Relaxed structures from a DFT study of a Si vacancy near the interface of SiO2 on Si(111)

They can include metastable forms and reference structures, such as a clean host or a free molecule. Learned potentials proposed many of the starting structures, and made any amorphous part.

A periodic cell (H12O170Si363, charge -2), relaxed in HSE06:
545
Lattice="11.5491 13.3358 0 -11.5491 13.3358 0 -0.2515 0.7446 30.4363" pbc="T T T"
Si -2.004 3.616 0.562
Si -2.004 16.953 0.566
Si -0.106 0.283 0.708
Si 0.028 6.899 0.744
Si 3.754 6.932 0.742
Si -5.95 10.334 0.699
Si -1.964 10.257 0.683
Si 1.849 10.277 0.741
Si 5.601 10.336 0.698
Si -3.946 13.541 0.659
Si 7.606 13.544 0.662
Si -0.108 13.618 0.702
Si 0.026 20.237 0.738
Si 3.757 20.268 0.739
Si -1.965 23.597 0.683
Si 1.85 23.615 0.741
Si 1.956 3.456 0.763
Si -7.771 13.731 0.803
Si 3.775 13.729 0.798
Si 1.956 16.791 0.756
Si -5.874 16.935 0.839
Si 5.676 16.933 0.84
Si -3.928 6.852 0.859
Si -3.932 20.191 0.859
Si -3.96 9.167 1.357
Si 7.588 9.17 1.361
Si -3.899 15.799 1.408
Si 7.651 15.801 1.412
Si -0.088 2.507 1.457
Si 1.9 5.722 1.505
Si -1.935 5.797 1.493
Si -0.057 9.135 1.505
Si -7.797 9.151 1.532
Si 3.752 9.152 1.531
Si -9.698 12.523 1.457
Si -5.877 12.523 1.517
Si -2.008 12.473 1.476
Si 1.849 12.521 1.452
Si 5.671 12.526 1.516
Si 9.541 12.475 1.482
Si -0.087 15.842 1.451
Si -1.938 19.139 1.489
Si 1.899 19.059 1.488
Si -0.058 22.474 1.5
Si -5.889 19.155 1.591
Si 5.665 19.154 1.589
Si -7.728 15.841 1.772
Si 3.82 15.839 1.768
Si -0.076 2.492 3.835
Si -1.958 5.793 3.85
Si -3.931 9.153 3.757
Si 7.616 9.158 3.763
Si -9.7 12.498 3.828
Si -2.002 12.477 3.832
Si 1.845 12.497 3.824
Si 9.546 12.48 3.838
Si -3.902 15.805 3.795
Si -0.078 15.828 3.826
Si 7.647 15.805 3.801
Si -1.963 19.136 3.844
Si -0.073 22.476 3.849
Si 1.883 5.77 3.873
Si -7.773 9.149 3.875
Si -0.069 9.136 3.855
Si 3.775 9.149 3.877
Si -5.858 12.496 3.869
Si 5.688 12.496 3.869
Si 1.876 19.112 3.851
Si -5.866 19.157 3.92
Si 5.688 19.155 3.919
Si -7.757 15.824 4.059
Si 3.789 15.822 4.056
Si -3.904 4.693 4.612
Si -2.011 8.033 4.6
Si 1.856 8.012 4.632
Si -5.833 8.056 4.64
Si 5.714 8.057 4.644
Si -7.785 11.381 4.644
Si -3.926 11.357 4.604
Si -0.072 11.371 4.619
Si 3.76 11.382 4.644
Si 7.62 11.363 4.612
Si -1.991 14.701 4.615
Si 9.557 14.703 4.624
Si -3.91 18.033 4.602
Si -0.054 18.033 4.648
Si -2.013 21.375 4.601
Si 1.853 21.35 4.62
Si -0.072 24.708 4.617
Si -0.051 4.692 4.668
Si -9.721 14.699 4.677
Si -5.805 14.702 4.681
Si 1.823 14.698 4.672
Si 5.743 14.701 4.685
Si 3.782 18.056 4.732
Si 3.792 4.715 4.76
Si -3.907 4.699 6.974
Si -0.049 4.698 7.019
Si -5.834 8.05 6.995
Si -2.001 8.032 6.97
Si 1.864 8.02 6.988
Si 5.717 8.05 7
Si -7.777 11.376 7.002
Si -3.918 11.355 6.962
Si -0.079 11.372 6.977
Si 3.765 11.376 7.004
Si 7.627 11.36 6.974
Si -9.71 14.693 7.032
Si -5.817 14.696 7.02
Si -1.998 14.702 6.972
Si 1.823 14.694 7.026
Si 5.721 14.694 7.027
Si 9.553 14.702 6.986
Si -3.908 18.04 6.958
Si -0.06 18.039 6.992
Si -2.004 21.372 6.972
Si 1.855 21.361 6.973
Si -0.076 24.706 6.974
Si 3.814 4.696 7.093
Si 3.781 18.048 7.055
Si -1.994 16.934 7.736
Si -0.089 0.244 7.796
Si -1.988 3.59 7.768
Si 1.869 3.583 7.816
Si -3.918 6.922 7.778
Si -0.066 6.931 7.774
Si 3.797 6.932 7.802
Si 1.837 10.247 7.764
Si -5.842 10.269 7.779
Si -1.996 10.251 7.764
Si 5.7 10.271 7.78
Si -7.762 13.597 7.798
Si -3.908 13.568 7.76
Si -0.1 13.582 7.806
Si 3.77 13.599 7.797
Si 7.64 13.575 7.781
Si -5.782 16.909 7.825
Si 1.85 16.926 7.792
Si 5.723 16.927 7.778
Si -3.918 20.257 7.78
Si -0.07 20.266 7.764
Si 3.786 20.277 7.782
Si -1.996 23.594 7.769
Si 1.841 23.584 7.756
Si -1.983 3.595 10.117
Si -3.922 6.927 10.143
Si -0.05 6.935 10.136
Si 3.812 6.912 10.15
Si 1.826 10.246 10.119
Si -5.841 10.272 10.135
Si -1.995 10.263 10.125
Si 5.7 10.268 10.137
Si -3.904 13.575 10.096
Si 7.623 13.575 10.13
Si -1.992 16.925 10.07
Si 1.848 16.929 10.133
Si 5.724 16.923 10.124
Si -3.913 20.255 10.146
Si -0.066 20.264 10.123
Si 3.781 20.268 10.127
Si -1.996 23.598 10.135
Si 1.832 23.578 10.109
Si 1.892 3.583 10.163
Si -7.754 13.595 10.164
Si -0.132 13.596 10.163
Si 3.754 13.6 10.162
Si 11.457 13.578 10.151
Si -5.716 16.874 10.187
Si -0.063 2.479 10.894
Si -1.976 5.824 10.89
Si 1.879 5.813 10.923
Si 3.766 9.147 10.884
Si -7.778 9.157 10.879
Si -3.912 9.158 10.916
Si -9.701 12.46 10.886
Si -5.821 12.485 10.942
Si 1.806 12.469 10.893
Si 5.69 12.487 10.936
Si -7.692 15.84 10.917
Si -0.093 15.846 10.899
Si 3.783 15.849 10.904
Si 7.649 15.8 10.89
Si -5.819 19.102 10.94
Si -1.978 19.144 10.896
Si 5.695 19.138 10.913
Si 1.865 19.151 10.913
Si -3.918 22.492 10.915
Si -0.086 22.474 10.943
Si -0.096 9.148 10.954
Si -2.05 12.459 10.973
Si 9.526 12.476 10.959
Si -3.776 15.73 11.025
Si -0.031 2.476 13.233
Si -1.949 5.83 13.235
Si 3.767 9.135 13.221
Si -9.722 12.449 13.23
Si 1.739 12.48 13.238
Si 7.627 15.796 13.235
Si -0.487 15.852 13.213
Si 3.665 15.865 13.25
Si 3.753 22.49 13.218
Si 1.906 5.828 13.281
Si -3.918 9.162 13.276
Si -0.156 9.237 13.33
Si -5.848 12.486 13.312
Si 5.656 12.498 13.3
Si 9.485 12.487 13.33
Si -2.263 12.778 13.318
Si -7.55 15.839 13.26
Si -5.726 19.006 13.295
Si 1.863 19.148 13.273
Si 5.679 19.119 13.271
Si -1.974 19.172 13.25
Si -3.928 22.505 13.275
Si -0.11 22.472 13.319
Si -3.116 15.352 13.353
Si -9.565 14.712 13.828
Si 1.616 14.759 13.813
Si -3.881 4.698 13.923
Si -5.862 8.036 13.934
Si 5.715 7.972 13.925
Si -3.717 17.76 13.911
Si -0.026 4.699 14.014
Si 1.83 8.077 14.034
Si -7.789 11.362 14.015
Si 3.708 11.365 14.008
Si -0.296 11.544 14.04
Si -5.512 14.726 13.997
Si 5.634 14.754 14.01
Si -0.069 18.032 14.003
Si 1.856 21.369 14.043
Si -2.04 8.019 14.121
Si 9.575 14.728 14.098
Si -2.052 21.358 14.122
Si -0.13 24.715 14.056
Si -3.967 11.35 14.165
Si 7.554 11.365 14.164
Si -7.721 18.047 14.167
Si 3.75 18.058 14.174
Si -9.604 14.682 16.109
Si 1.835 14.689 16.09
Si 5.692 8.035 16.236
Si -5.865 8.053 16.25
Si -3.81 17.96 16.225
Si 7.682 17.998 16.236
Si -5.778 14.734 16.331
Si -1.998 14.792 16.341
Si -0.012 4.713 16.361
Si 1.869 8.058 16.387
Si -7.815 11.351 16.36
Si -0.227 11.428 16.399
Si 3.705 11.353 16.352
Si 5.68 14.753 16.353
Si -0.066 18.028 16.357
Si 1.862 21.372 16.399
Si -0.185 24.701 16.412
Si -2.082 7.965 16.516
Si 9.597 14.745 16.488
Si -2.085 21.284 16.516
Si 7.527 11.337 16.578
Si -4.008 11.377 16.589
Si -7.752 18.064 16.61
Si 3.747 18.073 16.617
Si -11.477 13.629 17.034
Si -7.716 13.6 16.993
Si 3.735 13.607 16.971
Si 1.834 3.455 17.133
Si -4.105 6.799 17.135
Si -0.047 6.936 17.145
Si 1.714 10.305 17.055
Si 7.592 13.647 17.14
Si -0.045 13.693 17.064
Si 1.784 16.791 17.133
Si -5.717 16.965 17.128
Si 5.781 16.987 17.137
Si -4.103 20.1 17.111
Si 1.762 23.615 17.078
Si -1.934 3.683 17.214
Si 5.539 10.158 17.232
Si -3.88 13.693 17.197
Si -0.056 20.247 17.154
Si 3.849 7.054 17.274
Si -5.98 10.175 17.254
Si -2.081 10.192 17.289
Si -1.938 16.942 17.274
Si 3.846 20.395 17.289
Si -2.078 23.507 17.285
H 3.66 13.65 18.45
H -7.763 13.639 18.474
O -11.004 13.803 18.618
O 0.51 13.815 18.64
O 1.539 2.997 18.715
O -4.64 6.475 18.691
O 1.591 10.327 18.692
O 1.53 16.34 18.723
O -5.409 17.205 18.749
O 6.128 17.224 18.747
O -4.643 19.792 18.669
O 1.641 23.655 18.712
O -4.158 13.847 18.828
O 7.426 13.853 18.771
O -1.82 3.914 18.856
O 4.134 7.449 18.882
O -6.296 9.857 18.87
O 5.251 9.852 18.853
O -2.024 9.967 18.943
O -1.778 17.264 18.908
O 4.135 20.791 18.895
O -2.031 23.325 18.939
Si 0.167 6.834 19.472
Si -10.343 14.97 19.521
Si 1.179 14.98 19.53
Si 0.166 20.165 19.483
Si -4.982 18.505 19.618
Si 6.56 18.518 19.627
Si -7.006 8.74 19.831
Si 4.535 8.737 19.814
H 1.211 5.856 19.856
H 1.215 19.189 19.855
O -1.288 6.276 20.027
O 0.603 8.293 20.094
Si 1.603 9.579 20.11
O -3.574 11.679 20.137
O 7.962 11.694 20.134
Si 8.023 13.3 20.144
O -1.28 19.629 20.073
O 0.615 21.626 20.096
Si 1.62 22.904 20.129
Si -2.027 4.83 20.184
Si -3.528 13.287 20.177
Si -2.021 18.178 20.217
O 9.538 13.803 20.328
O -9.006 14.426 20.251
O 2.524 14.438 20.259
O -3.619 4.916 20.439
Si -2.645 10.386 20.369
O -2.02 13.801 20.374
O -3.619 18.269 20.448
Si -2.659 23.73 20.366
O 3.137 9.219 20.465
O 3.149 22.547 20.504
O 0.14 1.9 20.703
O 0.133 15.255 20.731
O -6.229 18.711 20.656
O 5.319 18.717 20.666
O -3.572 22.584 21.039
O -6.016 8.503 21.121
O 5.517 8.506 21.111
O -3.554 9.243 21.058
O 1.126 10.655 21.208
O 1.118 23.986 21.213
O -1.482 10.708 21.423
O -4.345 13.8 21.442
O 7.196 13.864 21.377
Si -0.904 14.239 21.437
Si 10.643 14.231 21.413
O -1.497 24.045 21.423
O -1.422 4.162 21.508
O 4.751 14.732 21.546
O -6.788 14.718 21.555
O -1.445 17.523 21.563
Si -8.385 14.794 21.684
Si 3.152 14.805 21.686
O -0.151 12.903 21.942
O -0.164 26.232 21.928
Si -4.835 9.158 22.038
Si 6.703 9.152 22.029
Si -0.11 11.293 22.003
Si -0.12 24.621 22.003
O -8.838 16.289 22.122
O 2.709 16.299 22.137
Si -6.355 18.836 22.26
Si 5.196 18.846 22.271
Si -5.528 14.205 22.408
Si 6.024 14.224 22.38
O 1.404 6.835 22.585
O -5.245 10.613 22.619
O 6.304 10.607 22.614
O 10.025 15.116 22.629
O 1.406 20.145 22.581
O -4.905 6.081 22.679
O -1.509 15.12 22.665
O -4.911 19.406 22.679
Si -1.121 3.346 22.849
O 3.95 6.433 22.758
O -8.914 13.773 22.835
O 2.641 13.781 22.843
O 3.953 19.778 22.765
H 0.629 7.263 22.946
Si -1.119 16.688 22.883
H 0.595 20.506 22.937
O -6.434 17.43 23.058
O 5.121 17.44 23.066
O 0.418 3.441 23.234
O -5.985 12.967 23.31
O 5.596 12.969 23.269
O 0.422 16.807 23.258
O -4.441 8.394 23.436
O -4.974 15.328 23.412
O 6.581 15.336 23.394
O -4.444 21.721 23.421
Si 1.981 3.387 23.505
O 0.025 10.833 23.536
Si 1.985 16.732 23.523
O 0.011 24.173 23.539
Si 2.56 6.341 23.604
Si 2.562 19.674 23.61
Si -5.515 11.556 23.892
Si 6.042 11.564 23.88
Si -4.517 6.887 24.005
Si -4.522 20.217 24
O -1.868 4.003 24.109
O 2.442 4.806 24.055
Si -5.574 16.613 24.147
Si 5.983 16.613 24.146
O 2.466 18.143 24.079
O -1.86 17.323 24.158
Si -9.286 14.04 24.394
Si 2.265 14.044 24.4
O -3.123 6.318 24.631
O -9.214 15.629 24.641
O -3.128 19.652 24.63
O -10.801 13.596 24.673
O 0.752 13.593 24.678
O 2.333 15.632 24.655
O -6.734 11.042 24.813
O 4.819 11.064 24.8
O -4.341 17.396 24.805
O 7.217 17.391 24.808
O -4.225 11.745 24.87
O 7.328 11.751 24.863
H -1.694 13.103 24.891
H 9.853 13.114 24.898
O 2.373 7.137 25.014
Si 0.721 10.578 24.954
O 2.3 10.879 24.961
O 2.366 20.481 25.012
Si 0.714 23.916 24.954
O 2.293 24.213 24.956
Si -2.907 4.751 25.058
Si -2.916 18.087 25.072
O -5.743 19.967 25.058
O 5.81 19.963 25.059
O 0.588 9.016 25.292
O -8.248 13.246 25.343
O 3.305 13.253 25.348
O 0.578 22.356 25.296
O -6.549 16.218 25.371
O 5.012 16.204 25.369
Si -8.008 11.664 25.583
Si 3.546 11.671 25.584
Si -0.438 13.059 25.634
Si -0.437 26.399 25.636
O 0 11.539 26.034
O -0.001 24.879 26.035
Si 1.472 7.931 26.092
Si 1.465 21.27 26.092
Si -4.018 11.976 26.46
Si 7.531 11.974 26.456
O -2.452 4.637 26.607
O -2.48 17.981 26.627
Si -5.813 19.617 26.641
Si 5.737 19.611 26.64
O -4.036 13.541 26.849
O -2.618 11.298 26.913
O 8.931 11.3 26.91
O 7.508 13.538 26.851
Si -6.464 16.605 26.935
Si 5.086 16.597 26.932
O 0.345 7.132 26.965
O -0.574 13.956 26.959
O 10.983 13.957 26.963
O -5.753 18.057 27.042
O 5.793 18.051 27.038
O 0.337 20.47 26.962
O -4.507 7.026 27.175
O 2.467 8.585 27.191
O -7.792 11.46 27.177
O 3.764 11.459 27.176
O -4.51 20.375 27.172
O 2.463 21.918 27.192
O 4.367 6.811 27.275
O -5.191 11.262 27.277
O 6.359 11.25 27.266
O 4.367 20.145 27.27
O -7.91 16.668 27.622
O 3.637 16.659 27.613
O -5.628 15.473 27.713
O 5.92 15.47 27.719
O -0.614 3.144 27.8
O -0.919 9.37 27.799
O -3.062 15.739 27.823
O 8.487 15.741 27.803
O -0.62 16.482 27.793
O -0.923 22.711 27.799
Si -2.126 3.702 27.89
O -9.973 15.12 27.939
O 1.57 15.12 27.932
Si -2.132 17.04 27.898
Si 3.755 8.085 28.03
O -6.671 9.237 28.021
O 4.875 9.237 28.037
Si -6.543 10.842 28.008
Si 5.01 10.841 28.009
Si -4.252 14.687 27.966
Si 7.3 14.688 27.964
Si -0.027 14.995 28.048
Si 3.757 21.421 28.024
Si -0.02 1.658 28.055
O -2.074 7.048 28.094
Si -0.637 7.786 28.083
Si -2.238 10.269 28.098
O -2.08 20.391 28.098
Si -0.643 21.126 28.08
Si -2.24 23.611 28.1
Si -3.569 7.623 28.305
O -3.475 9.232 28.256
Si -3.575 20.967 28.307
O -3.478 22.576 28.263
Si -8.855 15.979 28.722
Si 2.691 15.974 28.714
O -2.321 4.416 29.335
O -2.317 17.758 29.341
O -0.448 1.086 29.5
O 0.008 7.614 29.545
O 3.378 7.685 29.535
O -2.072 11.09 29.473
O -6.492 11.347 29.529
O 5.07 11.356 29.527
O -4.254 14.075 29.456
O 7.309 14.084 29.457
O -0.452 14.423 29.494
O 0.007 20.955 29.54
O 3.39 21.025 29.532
O -2.075 24.436 29.473
O 1.988 3.818 29.604
O -8.036 14.918 29.641
O 3.508 14.912 29.634
O 1.991 17.152 29.598
O -4.25 7.219 29.692
H 1.613 10.98 29.685
O -4.262 20.561 29.692
H 1.615 24.322 29.686
H -6.288 17.694 29.796
H 5.267 17.69 29.795
